Simulation summary

When a neutral V_O center (next to 1 Al and 3 Sc) in AlZnScO4 (R3m) ((0001) biaxial strain ε = -3% (indexed on the ordered crystal's axes), 28 atoms per cell, elemental reference states) is calculated with WC (remark: doubtful: it includes the strain energy of another functional's geometry), the formation energy is 7.1 eV.
We ran PBE on the (110) surface of Ru2NbTa (P4/mmm) (8.7 Å thin film) and found that its mean distance to the nearest neighbour is 2.653 Å, its distance between the film's outermost nuclei is 6.723 Å and its shortest distance between two atoms is 2.577 Å.
We ran r²SCAN on a neutral S_Se center in Sn4SSeTe2 (P2/m) ((001) biaxial strain ε = -1.5% (indexed on the ordered crystal's axes), 32 atoms per cell, elemental reference states) (remark: doubtful: it includes the strain energy of another functional's geometry) and found that its formation energy is 0.1 eV.
When a neutral V_Ge center (site 2 of 5) in SiGe5N8 (Pm) (28-atom supercell, elemental reference states) is calculated with PBEsol (remark: doubtful: it includes the strain energy of another functional's geometry), the formation energy is 9.2 eV.
We ran PBEsol on a Cd_In center in InCu2ScO4 (P-3m1) (biaxial ε∥ = -1% on (0001), doping level 1/4) and found that its lattice constant a is 3.220 Å, its lattice constant c is 11.51 Å, its mean distance from the doped site to its 6 nearest neighbours is 2.250 Å and its change in volume per atom is 0.252 %.
We ran PBE on the (110) surface of zinc-blende cadmium monosulfide (F-43m) (6.3 Å thin film) and found that its mean distance to the nearest neighbour is 2.510 Å, its distance between the film's outermost nuclei is 4.455 Å and its shortest distance between two atoms is 2.484 Å.
We ran optB88-vdW on a N_O center (3-fold site) in monoclinic barium bismuth oxide (C2/m) (16.7% N doping) and found that its density of states within about 0.4 eV of the Fermi level is 0.160 states/eV per atom.
We ran HSE06 on CrAgCs2Cl6 (P-3m1) and found that its calculated widest gap near the Fermi level is 3.193 eV, its calculated gap between filled and empty levels is 3.193 eV and its largest spin moment on one atom is 2.978 μB.
When a neutral V_Be center (site 1 of 2) in MnBe2 (P63/mmc) (supercell size: 36 atoms, chemical potential limit: Be-rich) is calculated with PBEsol, the formation energy is 2.0 eV.
We ran LAK on Mo3Al5 (Pmmm) and found that its density of states within about 0.4 eV of the Fermi level is 0.563 states/eV per atom.
We ran PBE on Hf2ZnMgO6 (R3) and found that its lattice constant a is 5.310 Å and its lattice constant c is 14.39 Å.
We ran r²SCAN on MoWS3Te (P3m1) and found that its calculated widest gap near the Fermi level is 0.286 eV and its calculated gap between filled and empty levels is 0.286 eV.